Simulation summary

According to DFT (r2SCAN), trigonal Mn8 Ta3 Ti1 (space group P3m1, no. 156) (remark: the magnetic order is undecided) has a largest atomic magnetic moment of 2.78 μ_B, a volume magnetization μ0M of 0.35 T and a Fermi-level spin polarization magnitude of 14 %.

At the DFT (r2SCAN) level, monoclinic Co1 Mn1 N2 Sr1 (space group C2, no. 5) shows a largest atomic magnetic moment of 2.56 μ_B and a volume magnetization μ0M of 0.00 T.

According to r²SCAN+rVV10, trigonal Ni1 Sn2 Te3 (space group P3, no. 143) (remark: the magnetic order is undecided) has a largest atomic magnetic moment of 0.70 μ_B, a volume magnetization μ0M of 0.01 T, a Fermi-level spin polarization magnitude of 15 % and a min(E_non-FM) − EFM of 0.0 meV per magnetic atom.

According to r²SCAN+rVV10, monoclinic Fe2 Mg2 Se5 (space group C2/m, no. 12) has a largest atomic magnetic moment of 3.56 μ_B, a volume magnetization μ0M of 0.00 T, a Fermi-level spin polarization magnitude of 0.00 % and a min(E_non-FM) − EFM of -379 meV per magnetic atom.

At the DFT (r2SCAN) level, rhombohedral Hg1 O3 V1 (space group R-3c, no. 167) shows a largest atomic magnetic moment of 0.87 μ_B, a volume magnetization μ0M of 0.21 T, a Fermi-level spin polarization magnitude of 100 % and a min(E_non-FM) − EFM of 27 meV per magnetic atom.

At the r²SCAN+U level, MnIr2O5 (space group C2/c) shows a largest atomic magnetic moment of 3.82 μ_B, a volume magnetization μ0M of 0.00 T, a Fermi-level spin polarization magnitude of 0.00 % and a min(E_non-FM) − EFM of -11 meV per magnetic atom.

At the r²SCAN+U level, monoclinic Ni2 O5 Si1 (space group C2, no. 5) shows a largest atomic magnetic moment of 1.68 μ_B, a volume magnetization μ0M of 0.00 T and a min(E_non-FM) − EFM of -77 meV per magnetic atom.

At the hybrid DFT (HSE06) level, orthorhombic Fe2 S4 Zn1 (space group Ama2, no. 40) shows a largest atomic magnetic moment of 3.76 μ_B, a volume magnetization μ0M of 0.00 T and a min(E_non-FM) − EFM of -284 meV per magnetic atom.

At the r²SCAN+rVV10 level, tetragonal As2 Ba2 Mn2 Te2 Zn1 (space group P-4m2, no. 115) shows a largest atomic magnetic moment of 3.95 μ_B, a volume magnetization μ0M of 0.00 T and a min(E_non-FM) − EFM of -436 meV per magnetic atom.

According to r²SCAN+U, Li2CuFeRh4O9 (space group R3m) (remark: the magnetic order is undecided) has a largest atomic magnetic moment of 3.62 μ_B and a volume magnetization μ0M of 0.00 T.

At the DFT (r2SCAN) level, tetragonal B2 Mn2 Y1 (space group I4/mmm, no. 139) shows a largest atomic magnetic moment of 2.94 μ_B, a volume magnetization μ0M of 0.00 T, a Fermi-level spin polarization magnitude of 0.00 % and a min(E_non-FM) − EFM of -69 meV per magnetic atom.

At the r²SCAN+rVV10 level, monoclinic Mn1 Mo1 Sb2 (space group Cm, no. 8) (remark: the magnetic order is undecided) shows a largest atomic magnetic moment of 3.90 μ_B, a volume magnetization μ0M of 0.49 T, a Fermi-level spin polarization magnitude of 1 % and a min(E_non-FM) − EFM of 0.0 meV per magnetic atom.

At the DFT (r2SCAN) level, orthorhombic Ge1 Mn1 Mo1 (space group Pnma, no. 62) shows a largest atomic magnetic moment of 3.28 μ_B, a volume magnetization μ0M of 0.00 T, a Fermi-level spin polarization magnitude of 0.00 % and a min(E_non-FM) − EFM of -113 meV per magnetic atom.

According to DFT (r2SCAN), rhombohedral Ca2 Fe2 N5 Ta1 (space group R-3m, no. 166) has a largest atomic magnetic moment of 3.25 μ_B, a volume magnetization μ0M of 0.00 T, a Fermi-level spin polarization magnitude of 0.00 % and a min(E_non-FM) − EFM of -113 meV per magnetic atom.

According to DFT (r2SCAN), orthorhombic Co3 Y2 (space group Cmce, no. 64) has a largest atomic magnetic moment of 1.74 μ_B, a volume magnetization μ0M of 0.00 T, a Fermi-level spin polarization magnitude of 0.00 % and a min(E_non-FM) − EFM of -10.4 meV per magnetic atom.

According to r²SCAN+rVV10, monoclinic Ag1 As1 In1 O5 (space group P2_1/c, no. 14) has a largest atomic magnetic moment of 0.38 μ_B, a volume magnetization μ0M of 0.00 T and a min(E_non-FM) − EFM of -51 meV per magnetic atom.

At the r²SCAN+rVV10 level, triclinic Bi1 Co1 S5 Y1 (space group P-1, no. 2) (remark: the magnetic order is undecided) shows a largest atomic magnetic moment of 1.00 μ_B, a volume magnetization μ0M of 0.07 T, a Fermi-level spin polarization magnitude of 99 % and a min(E_non-FM) − EFM of 0.0 meV per magnetic atom.

According to r²SCAN+rVV10, Ni2TeS2 (space group P-1) (remark: the magnetic order is undecided) has a largest atomic magnetic moment of 0.60 μ_B, a volume magnetization μ0M of 0.04 T, a Fermi-level spin polarization magnitude of 18 % and a min(E_non-FM) − EFM of 2 meV per magnetic atom.

At the r²SCAN+rVV10 level, CuHfSnO5 (space group Cc) (remark: the magnetic order is undecided) shows a largest atomic magnetic moment of 0.71 μ_B, a volume magnetization μ0M of 0.12 T and a min(E_non-FM) − EFM of 1 meV per magnetic atom.

At the DFT (r2SCAN) level, tetragonal Fe4 Si2 Ti1 Zn1 (space group P4/mmm, no. 123) (remark: the magnetic order is undecided) shows a largest atomic magnetic moment of 1.48 μ_B, a volume magnetization μ0M of 0.14 T, a Fermi-level spin polarization magnitude of 14 % and a min(E_non-FM) − EFM of -19 meV per magnetic atom.

According to r²SCAN+U, monoclinic Co2 Ge1 O5 (space group C2/m, no. 12) has a largest atomic magnetic moment of 2.73 μ_B, a volume magnetization μ0M of 0.00 T and a min(E_non-FM) − EFM of -101 meV per magnetic atom.

At the r²SCAN+rVV10 level, CoAu2Mo2Te5 (space group P21/m) (remark: the magnetic order is undecided) shows a largest atomic magnetic moment of 1.73 μ_B, a volume magnetization μ0M of 0.00 T, a Fermi-level spin polarization magnitude of 0.00 % and a min(E_non-FM) − EFM of -1 meV per magnetic atom.

At the DFT (r2SCAN) level, Hf5ZrNb2Mn11 (space group Pm) (remark: the magnetic order is undecided) shows a largest atomic magnetic moment of 3.18 μ_B, a volume magnetization μ0M of 0.07 T and a Fermi-level spin polarization magnitude of 6 %.

At the r²SCAN+rVV10 level, monoclinic Ni1 S6 Sb2 Sn1 (space group P2_1/c, no. 14) shows a largest atomic magnetic moment of 1.37 μ_B, a volume magnetization μ0M of 0.00 T and a min(E_non-FM) − EFM of -13 meV per magnetic atom.